Calculated properties

Formula	Case	Method	Remark	Result
reaction Ru(EtCp)(dmpd)* → Ru(cyclo[C(CHCH3)CHCHCHCH])(dmpd)* + H* on Ru(0001) precovered with 5.0 O per nm²	1.59 nm² cell, dmpd: 2,4-dimethylpentadienyl	rev-vdW-DF2	the barrier may be too high, as the path starts above the reactants' lowest state	d(C–H) at the transition state for the bond being cleaved 1.46 Å; imaginary frequency of the transition state (magnitude, rigid slab) 860 1/cm; Bader charge on the adsorbate in the transition state (net) 0.08 e; ΔZPE‡ (forward) -0.17 eV
elementary step HCHO* → HCO* + H* on CH-covered Ir(111) with 3.9 preadsorbed CH per nm²	in-plane cell area 1.03 nm²	rev-vdW-DF2	the saddle is mainly another motion than the bond's breaking	d(C–H) at the transition state for the bond being cleaved 1.16 Å; imaginary frequency of the transition state (magnitude, rigid slab) 124 1/cm; Bader charge on the adsorbate in the transition state (net) -0.42 e; ΔZPE‡ (forward) -0.06 eV
reaction (MeCp)* → cyclo[C(CH2)CHCHCHCH]* + H* on Rh(111)	-	rev-vdW-DF2	-	d(C–H) at the transition state for the bond being cleaved 1.42 Å; imaginary frequency of the transition state (magnitude, rigid slab) 744 1/cm; Bader charge on the adsorbate in the transition state (net) -0.10 e; ΔZPE‡ (forward) -0.14 eV
reaction Mo((CH3)3CN)2(N(CH3)2)2* + O* → Mo(CH3C(CH2)(CH3)N)((CH3)3CN)(N(CH3)2)2* + OH* on Mo(110) precovered with 9.1 O per nm²	in-plane cell area 1.75 nm²	rev-vdW-DF2	-	d(C–H) at the transition state for the bond being cleaved 1.46 Å; d_TS(H-O), forming bond 1.22 Å; imaginary frequency of the transition state (magnitude, rigid slab) 1312 1/cm; Bader charge on the adsorbate in the transition state (net) -1.64 e; ΔZPE‡ (forward) -0.14 eV